Mg2TeCl2 (R-3m, rhombohedral), Sb-on-Te substitution, 14.3% Sb doping by HSE06+D3(BJ) (remark: doubtful) → net spin magnetization integrated over the cell 0.000 μB, maximum local spin moment 0.000 μB
Ga4In3P3As4 (Cm, monoclinic), Se-on-P substitution (site 2 of 3), 1 in every 9 substituted by r2SCAN+D4+SOC (remark: doubtful) → substitution energy 0.22 eV
Ta2Se (P4/nmm, tetragonal), Ca-on-Ta substitution (13-fold site), 1 in every 16 substituted by PET-OMAD-S (machine-learned potential) (remark: doubtful: it includes the strain energy of another functional's geometry) → substitution energy -0.09 eV
CuC4N2H4Cl2 (C2/m, monoclinic), isolated sheet, 3-layer stack by r2SCAN+D3(BJ) → directionally averaged hole effective mass (harmonic mean) 1.542 m₀, maximum local spin moment 0.610 μB
CuAgZr (P-6m2, hexagonal), Sc-on-Zr substitution, 1 in every 12 substituted by r2SCAN+SOC → D(E) averaged from about 0.4 eV below to about 0.4 eV above EF 0.639 states/eV per atom
W2STe3 (Pm, monoclinic) by rev-vdW-DF2 → average volume per atom 24.7 Å³ per atom
SnIn3AuSb (Pmm2, orthorhombic), Ge-on-Sn substitution, 1 in every 4 substituted by r²SCAN → substitution energy 0.18 eV
InCa3O (Pm-3m, cubic), Na-on-Ca substitution, 8.33% Na doping by TASK → D(E) averaged from about 0.4 eV below to about 0.4 eV above EF 0.418 states/eV per atom